First-principles data

3R-MoSSe [R3m, rhombohedral] | PBE+D3(BJ) | electron band mass: 0.59 m_e
HfPtS2Se2 [Pm, monoclinic], nanosheet, thickness 1 layer | GLLB-SC | electron band mass: 0.40 m_e
Cd5HgS3Se3 [Pm] | PBE | electron band mass: 0.05 m_e
K2Pb2Si2O7 [P-3] | PBE+D3 | electron band mass: 0.57 m_e
KRbAgAlF6 [F-43m, cubic] | r2SCAN+D3(BJ) | electron band mass: 0.56 m_e
Y2Sc4InGaN8 [Fmm2, orthorhombic] | PBE | electron band mass: 0.28 m_e
AgInBr4 [P21/c] | PBEsol+D3(BJ) | electron band mass: 0.71 m_e
GeSnSiN4 [Cm, monoclinic] | LDA | electron band mass: 0.20 m_e
lanthanum lutetium oxide (LaLuO3) [P3m1, trigonal] | PBE (remark: doubtful) | electron band mass: 1.30 m_e
Ga3AlIn2N6 [P31m, trigonal] | r2SCAN | electron band mass: 0.16 m_e
TiSiC2 [P6_3mc, hexagonal] | PBE | electron band mass: 0.70 m_e
In4TeSeS2 [Pm, monoclinic], nanosheet, 2-layer-thick film | LDA | electron band mass: 0.17 m_e